Calculated properties

Calculations on monoclinic C6H14N2O9 (C2/c) with r²SCAN+rVV10 shifted to the HSE06 gap yield a static index of refraction (electronic only) of 1.54, an optical dielectric constant of 2.38, an index of refraction at 589 nm of 1.56, a double refraction at long wavelengths of 0.224, a birefringence at 589 nm of 0.237 and a constringence of 59. With r²SCAN shifted to the HSE06 gap, we obtain for orthorhombic CuHPO3·2H2O (P2_12_12_1) a static index of refraction (electronic only) of 1.60, an optical dielectric constant of 2.55, an index of refraction at 589 nm of 1.61, a double refraction at long wavelengths of 0.036, a birefringence at 589 nm of 0.040 and a constringence of 46. Calculations on orthorhombic AgF4Rb3 (Pmn2_1) with r²SCAN shifted to the HSE06 gap yield a static index of refraction (electronic only) of 1.50, an optical dielectric constant of 2.26, an index of refraction at 589 nm of 1.51, a double refraction at long wavelengths of 0.006, a birefringence at 589 nm of 0.007 and a constringence of 62. Calculations on trigonal Ag2LuO4Sc (P-3m1) with r²SCAN shifted to the HSE06 gap yield a static index of refraction (electronic only) of 2.14, an optical dielectric constant of 4.60, an index of refraction at 589 nm of 2.22, a double refraction at long wavelengths of 0.077, a birefringence at 589 nm of 0.096 and a constringence of 22. With r²SCAN+rVV10 shifted to the HSE06 gap, we obtain for tetragonal CaS4Sr3 (P4/mmm) a static index of refraction (electronic only) of 2.09, an optical dielectric constant of 4.37, an index of refraction at 589 nm of 2.17, a double refraction at long wavelengths of 0.002, a birefringence at 589 nm of 0.002 and a constringence of 19. With r²SCAN shifted to the HSE06 gap, we obtain for RhSBr (F-43m) a static index of refraction (electronic only) of 2.77, an optical dielectric constant of 7.68, an index of refraction at 589 nm of 3.19, an absorption threshold for vertical transitions at α = 1 μm⁻¹ of 2.29 eV, a calculated absorption threshold measured from the band-gap energy of 0.21 eV and an absorption threshold for vertical transitions at α = 10 μm⁻¹ of 2.69 eV. Calculations on trigonal AcO9Rb3U2 (P-3m1) with r²SCAN shifted to the HSE06 gap with spin–orbit coupling yield a static index of refraction (electronic only) of 1.97, an optical dielectric constant of 3.87, an index of refraction at 589 nm of 2.02, a double refraction at long wavelengths of 0.002, a birefringence at 589 nm of 0.002 and a constringence of 24. With r²SCAN+rVV10 shifted to the HSE06 gap, we obtain for monoclinic C9H6FNO2 (P2_1/c) a static index of refraction (electronic only) of 1.83, an optical dielectric constant of 3.35, an index of refraction at 589 nm of 1.90, a double refraction at long wavelengths of 0.352, a birefringence at 589 nm of 0.405 and a constringence of 16. With r²SCAN+rVV10 shifted to the HSE06 gap, we obtain for monoclinic Cs2Sc2Se6U (C2/m) a static index of refraction (electronic only) of 2.23, an optical dielectric constant of 4.96, an index of refraction at 589 nm of 2.35, a double refraction at long wavelengths of 0.171, a birefringence at 589 nm of 0.238 and an absorption threshold for vertical transitions at α = 1 μm⁻¹ of 2.61 eV. Calculations on orthorhombic NiO9P2V (Pnma) with r²SCAN+U shifted to the HSE06 gap yield a static index of refraction (electronic only) of 2.13, an optical dielectric constant of 4.54, an index of refraction at 589 nm of 2.25, a double refraction at long wavelengths of 0.364, a birefringence at 589 nm of 0.559 and an absorption threshold for vertical transitions at α = 1 μm⁻¹ of 1.34 eV. Calculations on Ba2PoF2 (I4/mmm) with r²SCAN+rVV10 shifted to the HSE06 gap yield a static index of refraction (electronic only) of 2.17, an optical dielectric constant of 4.72, an index of refraction at 589 nm of 2.31, a double refraction at long wavelengths of 0.112, a birefringence at 589 nm of 0.169 and a constringence of 11. Calculations on BeSiO3 (Ibam) with r²SCAN shifted to the HSE06 gap yield a static index of refraction (electronic only) of 1.56, an optical dielectric constant of 2.44, an index of refraction at 589 nm of 1.57, a double refraction at long wavelengths of 0.014, a birefringence at 589 nm of 0.014 and a constringence of 94. Calculations on orthorhombic Pd2S3 (Cmcm) with r²SCAN+rVV10 shifted to the HSE06 gap yield a static index of refraction (electronic only) of 3.30, an optical dielectric constant of 10.9, an index of refraction at 589 nm of 4.72, a double refraction at long wavelengths of 0.530, a birefringence at 589 nm of 1.298 and an absorption threshold for vertical transitions at α = 1 μm⁻¹ of 1.58 eV. With r²SCAN+rVV10 shifted to the HSE06 gap, we obtain for tetragonal F2PoRa2 (I4/mmm) a static index of refraction (electronic only) of 2.19, an optical dielectric constant of 4.78, an index of refraction at 589 nm of 2.34, a double refraction at long wavelengths of 0.100, a birefringence at 589 nm of 0.170 and an absorption threshold for vertical transitions at α = 1 μm⁻¹ of 2.65 eV. With r²SCAN shifted to the HSE06 gap with spin–orbit coupling, we obtain for tetragonal FIRb2 (P4/nmm) a static index of refraction (electronic only) of 1.64, an optical dielectric constant of 2.68, an index of refraction at 589 nm of 1.66, a double refraction at long wavelengths of 0.013, a birefringence at 589 nm of 0.015 and a constringence of 32. With r²SCAN+U shifted to the HSE06 gap, we obtain for trigonal CaF6LiV (P312) a static index of refraction (electronic only) of 1.47, an optical dielectric constant of 2.15, an index of refraction at 589 nm of 1.48, a double refraction at long wavelengths of 0.012, a birefringence at 589 nm of 0.013 and a constringence of 80. With r²SCAN+U+rVV10 shifted to the HSE06 gap, we obtain for triclinic Cl8H2MoTl (P-1) a static index of refraction (electronic only) of 2.20, an optical dielectric constant of 4.84, an index of refraction at 589 nm of 2.62, a double refraction at long wavelengths of 0.218, a birefringence at 589 nm of 0.385 and an absorption threshold for vertical transitions at α = 1 μm⁻¹ of 1.47 eV. Calculations on tetragonal AgBaF11Zr2 (I4_1/a) with r²SCAN shifted to the HSE06 gap yield a static index of refraction (electronic only) of 1.60, an optical dielectric constant of 2.55, an index of refraction at 589 nm of 1.61, a double refraction at long wavelengths of 0.021, a birefringence at 589 nm of 0.022 and a constringence of 75. Calculations on orthorhombic CrO8Sr4Ta (Cmmm) with r²SCAN+U shifted to the HSE06 gap yield a static index of refraction (electronic only) of 1.98, an optical dielectric constant of 3.92, an index of refraction at 589 nm of 2.02, a double refraction at long wavelengths of 0.003, a birefringence at 589 nm of 0.001 and a constringence of 33. Calculations on LiTlZnF4 (P21/m) with r²SCAN shifted to the HSE06 gap yield a static index of refraction (electronic only) of 1.66, an optical dielectric constant of 2.77, an index of refraction at 589 nm of 1.69, a double refraction at long wavelengths of 0.026, a birefringence at 589 nm of 0.030 and a constringence of 32. With r²SCAN shifted to the HSE06 gap, we obtain for orthorhombic AgF3K (Pnma) a static index of refraction (electronic only) of 2.16, an optical dielectric constant of 4.66, an index of refraction at 589 nm of 2.77, a double refraction at long wavelengths of 0.407, a birefringence at 589 nm of 0.808 and an absorption threshold for vertical transitions at α = 1 μm⁻¹ of 2.24 eV. Calculations on monoclinic C6H4N2Se (P2_1/c) with r²SCAN+rVV10 shifted to the HSE06 gap yield a static index of refraction (electronic only) of 1.87, an optical dielectric constant of 3.50, an index of refraction at 589 nm of 1.93, a double refraction at long wavelengths of 0.399, a birefringence at 589 nm of 0.442 and a constringence of 23. Calculations on monoclinic Ba4O12PaRu3 (Cm) with r²SCAN shifted to the HSE06 gap yield a static index of refraction (electronic only) of 2.61, an optical dielectric constant of 6.84, an index of refraction at 589 nm of 2.37, a double refraction at long wavelengths of 0.797, a birefringence at 589 nm of 0.392 and an absorption threshold for vertical transitions at α = 1 μm⁻¹ of 1.71 eV. Calculations on rhombohedral S3Sc2 (R-3c) with r²SCAN shifted to the HSE06 gap yield a static index of refraction (electronic only) of 2.62, an optical dielectric constant of 6.85, an index of refraction at 589 nm of 2.86, a double refraction at long wavelengths of 0.002, a birefringence at 589 nm of 0.015 and a constringence of 7.4. Calculations on monoclinic LiPb2Se4Y (P2/m) with r²SCAN+rVV10 shifted to the HSE06 gap yield a static index of refraction (electronic only) of 3.01, an optical dielectric constant of 9.04, an index of refraction at 589 nm of 3.40, a double refraction at long wavelengths of 0.145, a birefringence at 589 nm of 0.219 and an absorption threshold for vertical transitions at α = 1 μm⁻¹ of 2.37 eV. Calculations on AgMgPdF6 (C2/c) with r²SCAN shifted to the HSE06 gap yield a static index of refraction (electronic only) of 1.97, an optical dielectric constant of 3.89, an index of refraction at 589 nm of 1.98, a double refraction at long wavelengths of 0.246, a birefringence at 589 nm of 0.586 and an absorption threshold for vertical transitions at α = 1 μm⁻¹ of 1.74 eV. With r²SCAN shifted to the HSE06 gap with spin–orbit coupling, we obtain for hexagonal BiBrSe (P6_3mc) a static index of refraction (electronic only) of 3.13, an optical dielectric constant of 9.78, an index of refraction at 589 nm of 3.60, a double refraction at long wavelengths of 0.375, a birefringence at 589 nm of 0.513 and an absorption threshold for vertical transitions at α = 1 μm⁻¹ of 1.04 eV. With r²SCAN+U shifted to the HSE06 gap, we obtain for cubic BiFeO6Ra2 (Fm-3m) a static index of refraction (electronic only) of 2.51, an optical dielectric constant of 6.28, an index of refraction at 589 nm of 3.03, an absorption threshold for vertical transitions at α = 1 μm⁻¹ of 1.62 eV, a calculated absorption threshold measured from the band-gap energy of 0.73 eV and an absorption threshold for vertical transitions at α = 10 μm⁻¹ of 2.14 eV. With r²SCAN shifted to the HSE06 gap, we obtain for SrCuScS3 (P21/m) a static index of refraction (electronic only) of 2.49, an optical dielectric constant of 6.19, an index of refraction at 589 nm of 2.70, a double refraction at long wavelengths of 0.172, a birefringence at 589 nm of 0.293 and an absorption threshold for vertical transitions at α = 1 μm⁻¹ of 2.34 eV. Calculations on monoclinic Na3SiO3(OH)·H2O (P2_1/c) with r²SCAN shifted to the HSE06 gap yield a static index of refraction (electronic only) of 1.51, an optical dielectric constant of 2.28, an index of refraction at 589 nm of 1.52, a double refraction at long wavelengths of 0.023, a birefringence at 589 nm of 0.024 and a constringence of 64. Calculations on triclinic Cr2F12Mg (P-1) with r²SCAN+U+rVV10 shifted to the HSE06 gap yield a static index of refraction (electronic only) of 1.77, an optical dielectric constant of 3.12, an index of refraction at 589 nm of 1.83, a double refraction at long wavelengths of 0.056, a birefringence at 589 nm of 0.067 and an absorption threshold for vertical transitions at α = 1 μm⁻¹ of 2.75 eV. Calculations on K2IF (P4/nmm) with r²SCAN shifted to the HSE06 gap with spin–orbit coupling yield a static index of refraction (electronic only) of 1.64, an optical dielectric constant of 2.70, an index of refraction at 589 nm of 1.67, a double refraction at long wavelengths of 0.015, a birefringence at 589 nm of 0.017 and a constringence of 32.